Ba3Sc2Cu2O5S2 in I4/mmm / MACE-MPA-0 (machine-learned potential) / lowest optical phonon at the zone centre (negative if imaginary): 14.30 cm⁻¹
CaAg2Al in P63/mmc / PET-OMAD-S (machine-learned potential) / lowest optical phonon at the zone centre (negative if imaginary): -154.0 cm⁻¹
SrTaNO2 in P4mm / SevenNet-l3i5 (machine-learned potential) / lowest optical phonon at the zone centre (negative if imaginary): 94.36 cm⁻¹
Sr3WSe6 in C2/m / PET-MAD-S 1.6 (machine-learned potential) / lowest optical phonon at the zone centre (negative if imaginary): -76.06 cm⁻¹